- monoclinic Ag5Au2Zn12 in C2/m: DFT (r2SCAN) 4d-projected electron count per Ag site in the occupied bands 9.9, occupied Ag 4d band centre relative to E_F -5.40 eV, 5d-projected electron count per Au site in the occupied bands 9.8, occupied Au 5d band centre relative to E_F -5.36 eV, 3d-projected electron count per Zn site in the occupied bands 10, occupied Zn 3d band centre relative to E_F -7.84 eV
- orthorhombic LaPd in Cmcm: DFT (r2SCAN) zz component of the La electric-field-gradient tensor in its principal axis system -2.97 ×10²¹ V/m², EFG asymmetry parameter η at the La site 0.77, absolute value of eQV_zz/h at the lanthanum nucleus 14.8 MHz, maximum lanthanum nuclear quadrupole resonance (NQR) frequency 2.98 MHz